Y2LuScO6 [P21/c], (010) surface, thickness t = 10.9 Å / DFT (PBEsol) / surface energy σ 1.4 J m-2
NbNiAs [Pnma], (001) surface, thickness t = 3.6 Å / hybrid DFT (HSE06) (remark: doubtful: it includes the strain energy of another functional's geometry) / surface energy σ 1.9 J m-2
Y3ScIn4 [P4/mmm], (110) surface, 12.9 Å film / r2SCAN+rVV10 / surface energy σ 1.1 J m-2
PdF3 [P321], (10-10) surface, thickness t = 15.6 Å / PET-MAD-S 1.6 (machine-learned potential) / surface energy σ 0.3 J m-2